DFT results

Task: estimate the optB88-vdW//rev-vdW-DF2 result for the reaction TaCl4* → TaCl3* + Cl* on Si-terminated TaSi2(10-12) (remark: this method puts whole depositions too far uphill; the surface itself rearranges).
Answer: ΔE of reaction with adsorbates at infinite separation -0.76 eV

Task: estimate the r²SCAN+rVV10 result for a surface O atom (bonded to 2 H and Hf; donating an H bond to Cl, donating an H bond to O; 1.2 Å below the adsorbate-free surface's top heavy atom) beside intact adsorbed AlCl3 on amorphous HfO$_2$ with 6.7 OH groups/nm² (coverage = 0.84/nm2) (remark: one small patch, and a learned potential made the glass; a bond of the surface opens).
Answer: length of the shortest oxygen–hydrogen bond 0.98 Å, largest bonded O–H distance 1.03 Å, O–Hf bond length 2.14 Å, H···acceptor distance of the hydrogen bond donated to O 1.53 Å and H···acceptor distance of the hydrogen bond donated to Cl 2.12 Å

Task: estimate the DFT (r2SCAN) result for the Li–N complex (Li$_{\mathrm{Ga}}$–N$_{\mathrm{O}}$) in β-Ga$_2$O$_3$ (space group #12) (charge 0, at a 6-fold site of Ga and a 3-fold site of O, C1 symmetry, atom: the defect's Li, with 5 O as neighbours).
Answer: largest wavenumber from the one-atom partial Hessian (rest of the lattice frozen) 473 cm^-1, Einstein-oscillator wavenumber ν̃_E for one atom vibrating along its second-stiffest axis in an otherwise rigid lattice 410 cm^-1 and lowest vibrational wavenumber from the single-atom partial Hessian (all other atoms frozen) 343 cm^-1

Task: estimate the DFT (LDA) result for Y-doped antipolar orthorhombic Pbca ZrO$_2$ with 6.25% Y on the cation sites and 1.56% charge-compensating O vacancies on the O sites (on a (111) polar-phase template at -2% epitaxial strain, in its own energetically favored orientation, one Zr$_{30}$Y$_2$O$_{63}$ quasirandom configuration) (remark: not checked against measurements).
Answer: shortest lattice parameter of the pseudocubic cell 4.970 Å, second-longest pseudocubic lattice parameter 5.026 Å and length of the longest pseudocubic cell edge 5.179 Å

Q: What does rev-vdW-DF2//r²SCAN+rVV10 give for bis(ethylcyclopentadienyl)ruthenium adsorbed on a full inhibitor layer of acetic acid (bound by AcOH + OH* → C2H3O2* + H2O; 4.5 per nm²) on hydroxylated m-ZrO$_2$($\bar{1}$11) surface (4.5 bridging OH/nm²) (1.33 nm² of surface per supercell) (remark: not checked against measurements)?
A: The ΔE$_{ads}$ for the molecularly adsorbed state (negative = stable) is -0.82 eV.

Q: What does transition-state theory on HSE06-D3(BJ)//r²SCAN+rVV10 with a ωB97M-V cluster correction give for the etch step (*O)2SiF2 + CF2(g) → (*O)SiF2-CF2-*O (CF2 inserting into the Si-O back bond) on α-quartz SiO$_2$(0001) at a coverage of 9.7 F nm⁻² (simulation box with 1.44 nm² in-plane area) (remark: r2SCAN+rVV10 missed its lab check on barriers)?
A: The log10 of the reaction rate per free site in s⁻¹ from the gas phase at 1 Torr and 25 °C is -15.4, the log10 of the reaction rate per free site in s⁻¹ from the gas phase at 1 Torr and 250 °C is -8.6, the log10 of the reaction rate per free site in s⁻¹ from the gas phase at 1 Torr and 600 °C is -4.8, the log10 of the rate constant in s⁻¹ for reaction from the adsorbed state at 25 °C is -7.7 and the log10 of the rate constant in s⁻¹ for reaction from the adsorbed state at 250 °C is 0.1.

Task: estimate the TASK on r²SCAN geometries result for R3m-phase InGaZnO$_4$ doped on the Zn site at Sn/(Sn + Zn) = 25 at.% (3.1×10²¹ Sn atoms/cm³) (crystal with separate Ga and Zn layers, neutral dopants in a periodic supercell, undoped r2SCAN lattice parameters, without SOC) (remark: not checked against measurements).
Answer: computed mean energy of the Sn s level in the gap (above the valence band edge) 3.07 eV, computed bottom of the Sn s level in the gap (above the valence band edge) 2.63 eV, computed top of the Sn s level in the gap (above the valence band edge) 3.29 eV, filling of the Sn s level in the gap 100 % and share on Sn of the Sn s level in the gap 31 %

Task: estimate the ωB97M-V/SMD//B3LYP-D4 with no outer waters result for the dication [Cu(C$_2$H$_7$NO)(H$_2$O)$_4$]²⁺ in water (octahedral, doublet, ligand bound by 1 alcohol OH and 1 amine N, protonated at coordinated alcohol O; ligand, in any protonation state: ethanolamine).
Answer: Wiberg bond index (WBI) for Cu–N(amine) 0.30, Wiberg bond order from Cu to the ligand's alcohol OH 0.15, smallest Wiberg bond order among the Cu–OH2 bonds 0.07 and WBI_max(Cu–OH₂) 0.17

Task: estimate the optB88-vdW//r²SCAN+rVV10 result for the reaction Si-H* + SiMe3(NMe2) → Si-SiMe3* + HNMe2 (SiMe3(NMe2) = (dimethylamino)trimethylsilane) on (0001) face of 4H-SiC with a single hydrogen atom on every outermost silicon (0.98 nm² of surface per supercell) (remark: r2SCAN+rVV10 missed its lab check on barriers; on the hexagonally stacked one of this polytype's two terraces).
Answer: E$_{TS}$ − E$_{IS}$, with the adsorbed state as initial state (IS) 2.68 eV and transition-state level, with the zero of energy at the separated reactants 2.10 eV

Q: What does PBEsol + Boltzmann transport with electron-phonon scattering give for B2 YMg (space group #221) (remark: the same calculation in r2SCAN missed its lab check)?
A: The phonon-limited electrical resistivity at 295 K is 46.3 μΩ-cm and the carrier mean free path of the electrons at 295 K, as the ρλ product over the electron-phonon resistivity is 2.50 nm.

Q: What does HSE06+rVV10 on r²SCAN+rVV10 geometries give for one Sc atom on free-standing monolayer 1H-WS2 with one S vacancy in the upper face (remark: the same calculation in r2SCAN+rVV10 missed its lab check)?
A: The binding energy at the most stable site, relative to the free atom (positive = bound) is 4.80 eV, the transition-state energy for penetration relative to the free atom is 1.43 eV, the most favorable site energy, adatom on the perfect sheet as reference is -3.37 eV and the transition-state energy for passing through the sheet, relative to an adatom on the pristine sheet is 2.86 eV.

Q: What does rev-vdW-DF2 give for SiHCl3 adsorbed on Si-terminated tetragonal MoSi2(112)?
A: The change in zero-point energy upon adsorption is 0.02 eV, the Bader net charge Q$_{ads}$ is -0.04 e, the work-function difference between the surface with and without the adsorbate, one adsorbate per 1.24 nm² is -0.30 eV and the upper end of the adsorbate's harmonic vibrational spectrum is 2235 cm^-1.